[r²SCAN+rVV10] Mg2Bi [I4/mmm], no spin: formation energy = -0.22 eV/atom
[DFT (r2SCAN)] Lu6Mo2Fe9Al [P-3m1]: density = 9.86 g/cm³, cohesive energy = 4.67 eV/atom, states at Fermi level = 0.754 per eV per atom
[r²SCAN+rVV10] HgAlSiSb₃ [Pm]: energy above competing phases = 55 meV/atom, cohesive energy = 2.97 eV/atom, states at Fermi level = 0.13 per eV per atom
[DFT (r2SCAN)] Mn₆Ru₂C [I4/mmm]: volume = 13.1 Å³/atom
[DFT (r2SCAN)] Mn₆Fe [C2/m]: volume = 13.7 Å³/atom
[PBEsol+DMFT at 600 K with a fixed double counting, paramagnetic] NiTi6N7 [R-3]: paramagnet's gap by DMFT = 0.0 eV, mass enhancement by DMFT = 2.96, electronic heat capacity coefficient γ by DMFT, per formula unit = 71.6 mJ/(mol K²), largest instantaneous local moment along one axis by DMFT = 1.46 μB, paramagnet's largest lasting local moment along one axis by DMFT = 1.25 μB
[DFT (r2SCAN)] Li2Y2FeS5 [P21/m]: density = 3.33 g/cm³, energy above competing phases = 17 meV/atom, cohesive energy = 4.87 eV/atom
[r²SCAN with spin-orbit coupling] YPdAs [Pnma]: inversion energy by r2SCAN (negative if inverted) = -0.86 eV
[DFT (r2SCAN)] CsLiF₂ [I4/mcm]: density = 3.77 g/cm³, energy above competing phases = 177 meV/atom, cohesive energy = 3.85 eV/atom
[DFT (r2SCAN)] W₃SiN₅ [C2/m]: formation energy = -0.69 eV/atom
[DFT (r2SCAN)] CaLa₂IrO₆ [P2₁/c]: volume = 13.7 Å³/atom
[isotropic Eliashberg theory in r²SCAN] MgPd₂ [Pnma]: superconducting temperature by isotropic Eliashberg theory in r2SCAN = 0.0 K